{"compound": "NiCoV₂Si₂", "space_group": "P3̄m1, #164", "system": "2 + 2 superlattice", "method": "GGA-PBEsol", "N(E) within ~0.4 eV of E_F [states/eV per atom]": 0.968}
{"compound": "VHfSe₂S₂", "space_group": "P3m1, #156", "system": "4 + 4 superlattice", "method": "rVV10", "N(E) within ~0.4 eV of E_F [states/eV per atom]": 0.477, "spin polarisation in the vicinity of the Fermi level [%]": 71.81, "largest single-site spin moment (m_max) [Bohr magnetons]": 1.134}
{"compound": "Pt₂Ni₂Ti", "space_group": "P2/m, #10", "system": "1 + 1 superlattice", "method": "HSE", "N(E) within ~0.4 eV of E_F [states/eV per atom]": 0.421, "spin polarisation in the vicinity of the Fermi level [%]": -9.67, "largest single-site spin moment (m_max) [Bohr magnetons]": 1.428}
{"compound": "GaCo₂Nb₂", "space_group": "P4/mbm, #127", "method": "r²SCAN", "N(E) within ~0.4 eV of E_F [states/eV per atom]": 0.593}